DFT results

With LAK on r2SCAN geometries, we obtain for Zn2SnO4 (P4122) with Sb on 3.12% of the Zn sites (7.7×10²⁰ cm⁻³) (periodic array of neutral dopants, site beside 4 O, at the undoped r2SCAN lattice, site symmetry 2, no spin-orbit coupling) (remark: the same calculation in HSE06 missed its lab check) a calculated change in the band gap on doping (between the host-like band edges) of 0.318 eV. Calculations on GaAs (space group F-43m) doped with 6.9×10²⁰ cm⁻³ Cl occupying 3.12% of the As sublattice (host at its undoped r2SCAN lattice constants, regularly spaced neutral dopants with local mm2 symmetry, without spin-orbit effects) with TASK on r2SCAN geometries (remark: not checked against measurements; other states lie between the host-like edges) yield a calculated change in the band gap on doping (between the host-like band edges) of 0.088 eV. Calculations on rutile GeO2 (P42/mnm) with Ti on 6.25% of the Ge sites (2.2×10²¹ cm⁻³) (periodic array of neutral dopants, at the undoped r2SCAN lattice, no spin-orbit coupling) with HSE06 on r2SCAN geometries (remark: this method missed its lab check) yield a calculated change in the band gap on doping (between the host-like band edges) of 0.258 eV. With r2SCAN on r2SCAN+rVV10 geometries, we obtain for W-doped 2H-MoSe2 (P63/mmc) with 4.17% of Mo sites substituted (6.7×10²⁰ cm⁻³) (layered bulk, periodic dopants (q = 0), undoped r2SCAN+rVV10 cell, w/o SOC) (remark: the same calculation in HSE06 missed its lab check) a calculated change in the band gap on doping (between the host-like band edges) of 0.004 eV. With LAK on r2SCAN geometries, we obtain for Be-substituted BP (F-43m, B-site dopant fraction 6.25%, dopant concentration 2.7×10²¹ cm⁻³) (periodic dopants in the neutral charge state, lattice vectors of the r2SCAN-relaxed undoped host, spin-orbit effects omitted) (remark: the same calculation in HSE06 missed its lab check) a calculated change in the band gap on doping (between the host-like band edges) of -0.102 eV. Calculations on InAs (space group F-43m) doped with 2.8×10²⁰ cm⁻³ Al occupying 1.56% of the In sublattice (periodic impurity array (q = 0), undoped r2SCAN+rVV10 latt. params., w/o SOC) with LAK on r2SCAN geometries (remark: the same calculation in HSE06 missed its lab check) yield a calculated change in the band gap on doping (between the host-like band edges) of 0.011 eV. With HSE06 on r2SCAN geometries, we obtain for α-Ga2O3 (R-3c) with Cl on 2.08% of the O sites (1.3×10²¹ cm⁻³) (periodic array of neutral dopants, at the undoped r2SCAN lattice, no spin-orbit coupling) (remark: this method missed its lab check) a calculated change in the band gap on doping (between the host-like band edges) of -0.093 eV. Calculations on Li-substituted ZnTe (F-43m, Zn-site dopant fraction 6.25%, dopant concentration 1.1×10²¹ cm⁻³) (periodic impurity array (q = 0), undoped r2SCAN+rVV10 latt. params., w/o SOC) with TASK on r2SCAN geometries (remark: the same calculation in HSE06 missed its lab check) yield a calculated change in the band gap on doping (between the host-like band edges) of 0.099 eV. With LAK on r2SCAN+rVV10 geometries, we obtain for Ta-doped 2H-MoTe2 (P63/mmc) with 2% of Mo sites substituted (2.6×10²⁰ cm⁻³) (layered bulk, periodic dopants (q = 0), undoped r2SCAN+rVV10 cell, w/o SOC) (remark: the same calculation in HSE06 missed its lab check) a calculated change in the band gap on doping (between the host-like band edges) of -0.017 eV. With TASK on r2SCAN geometries, we obtain for S-substituted AlSb (F-43m, Sb-site dopant fraction 6.25%, dopant concentration 1.1×10²¹ cm⁻³) (periodic impurity array (q = 0), undoped r2SCAN+rVV10 latt. params., w/o SOC) (remark: the same calculation in HSE06 missed its lab check; dopant states pin the Fermi level, so the carrier count is an estimate) a calculated change in the band gap on doping (between the host-like band edges) of -0.104 eV. Calculations on GaSb (F-43m) with Pb on 3.12% of the Ga sites (5.5×10²⁰ cm⁻³) (periodic array of neutral dopants, at the undoped r2SCAN+rVV10 lattice, no spin-orbit coupling) with r2SCAN (remark: not checked against measurements; its carriers are neither clearly free nor bound) yield a calculated change in the band gap on doping (between the host-like band edges) of -0.049 eV. Calculations on InAs (space group F-43m) doped with 2.8×10²⁰ cm⁻³ Ga occupying 1.56% of the In sublattice (periodic impurity array (q = 0), undoped r2SCAN+rVV10 latt. params., w/o SOC) with TASK on r2SCAN geometries (remark: the same calculation in HSE06 missed its lab check) yield a calculated change in the band gap on doping (between the host-like band edges) of -0.015 eV.